Computed values

- amorphous multicomponent oxide with In, Ga and Zn cations in a mole ratio of 1:4:1, Ga atom (bonded to 4 O; 3.84 Å from the defect) at an O vacancy holding two H (charge +2; as one H on metal and a hydroxyl; the missing O was bonded to 1 In, 1 Ga and 1 Zn; nearest metals Ga at 2.0 Å, In at 2.2 Å, Zn at 2.2 Å, Ga at 3.2 Å and Ga at 3.8 Å): DFT (r2SCAN) (remark: not checked against measurements; a learned potential made the glass; without the cell's charged background, about 0.2 eV higher per unit of positive charge; with the core hole its sign may differ) initial-state Ga 1s binding-energy shift (relative to its element's mean in the defect-free film) -0.17 eV, initial-state Ga 1s binding-energy shift (relative to the same atom without the defect) -0.14 eV
- diamond-cubic germanium, $\mathrm{P_{Ge}}$–$\mathrm{Bi_{Ge}}$ complex, at the measured lattice, charge +1, spin 1/2, about Cs symmetry, nucleus: Ge with 3 Ge at 2.42 to 2.44 Å and 1 Bi at 2.70 Å, 4.52 Å from the atom with the most spin, mean of 2 alike: hybrid DFT (HSE06) (remark: this charge is never the stable one; the isotropic part lacks core polarization) isotropic ⁷³Ge hyperfine coupling a -16.9 MHz, axial ⁷³Ge hyperfine coupling b (A∥ = a + 2b) -4.56 MHz
- bare amorphous Al2O3, etch step COF2(g) → COF (on 1 Al and 1 O) + F (on 1 Al), with the surface's O-Al parted (COF2 breaking its C-F bond), 1.11 nm² cell: RPBE//r²SCAN+rVV10 (remark: not checked against measurements; one patch of a glass that a learned potential made; the adsorbed state is a chemically bound adduct; the path starts from an adduct) adsorption energy before reaction (negative if bound) -0.80 eV
- an O vacancy near the interface of amorphous HfO2 on amorphous Al2O3, 5.0 Å into the amorphous Al2O3 from interface 1: HISS (remark: one site in one model; includes a wider rearrangement of the stack; a lower state of another sort isn't counted; an unsure charge correction; a lower structure may be missing; the same calculation in HSE06 missed its lab check) transition level above valence band of amorphous HfO2 (+2/0) 4.26 eV
- monoclinic hafnium dioxide [P2$_{1}$/c], $\mathrm{F_{i}}$–$\mathrm{Nb_{Hf}}$ complex, q = -1, S = 1/2, approximately C1 symmetry: PBEsol on HSE06 geometries net spin on all the F atoms 0.01 electrons, net spin on all the Hf atoms 0.05 electrons, net spin on all the Nb atoms 0.73 electrons, net spin on all the O atoms 0.20 electrons
- β-Si$_{3}$N$_{4}$(0001) with 6.0 NH$_{2}$/nm² and 6.0 NH/nm², band of the N-H stretch of hydrogen-bonded NH2 bonded to Hf and Si (one mode per cell) at the reacting site before the step N-HfCl3* + N2H4 → N-HfCl2(NHNH2)* + HCl (earlier: HfCl4 binds at N-H and loses Cl as HCl), 1.5 nm² supercell: r²SCAN+rVV10 (remark: such values missed their lab check in r2SCAN+rVV10) harmonic wavenumber 3320 cm-1, harmonic wavenumber with D in place of H 2412 cm-1
- indium zinc oxide (amorphous, 2 In per 1 Zn), O atom (bonded to 4 In at 2.13 to 2.41 Å) (the higher in coupling of 2 such), defect-free quenched configuration #7: LAK on r²SCAN geometries (remark: such values missed their lab check; a learned potential made the glass) quadrupole coupling C_Q of ¹⁷O 1.74 MHz
- Ni$_{2}$Al$_{3}$ [P-3m1], neutral $\mathrm{V_{Ni}}$ defect, element-rich limits at μ$_{i}$ = μ$_{i}$(pure element) or where a vacancy formation energy reaches zero, other compounds neglected: DFT (r2SCAN) (remark: not checked against measurements) formation energy (Ni-rich) 2.10 eV, formation energy (Al-rich) 0.50 eV